DFT results

Hf3ZrSe8 [C2/m] by vdW-DF-cx → formation energy per atom -1.26 eV atom⁻¹
In3GaPAs3 [Pm] by DFT-LDA → formation energy per atom -0.22 eV atom⁻¹
orthorhombic Cd₃CSe [Pmmm] by DFT-LDA (remark: doubtful: it includes the strain energy of another functional's geometry) → formation energy per atom 0.57 eV atom⁻¹
monoclinic cobalt monogermanide by SevenNet-l3i5 (machine-learned potential) → formation energy per atom -0.25 eV atom⁻¹
rhombohedral Nb₂Ni₃Ag [R3̄m] by GGA-PBE → formation energy per atom 0.09 eV atom⁻¹
cubic NaAg₃Li₄S₄ [P4̄3m] by DFT-LDA → formation energy per atom -0.93 eV atom⁻¹
TiSiC2 [P63mc] by BLYP (remark: doubtful: it includes the strain energy of another functional's geometry) → formation energy per atom -0.23 eV atom⁻¹
SnGe3Se2Te2 [Pm] by rev-vdW-DF2 → formation energy per atom -0.20 eV atom⁻¹
tetragonal Ni₃Fe [I4/mmm] by BLYP (remark: doubtful: it includes the strain energy of another functional's geometry) → formation energy per atom -0.06 eV atom⁻¹
LiAgAu2Br8 [P-1] by r²SCAN (remark: doubtful: it includes the strain energy of another functional's geometry) → formation energy per atom -0.65 eV atom⁻¹
tetragonal K₂ZrWO₆ [P4/mmm] by GGA-PBE (remark: doubtful: it includes the strain energy of another functional's geometry) → formation energy per atom -2.47 eV atom⁻¹
LaMnZn2 [P4/mmm] by PET-OMat-S (machine-learned potential) → formation energy per atom -0.05 eV atom⁻¹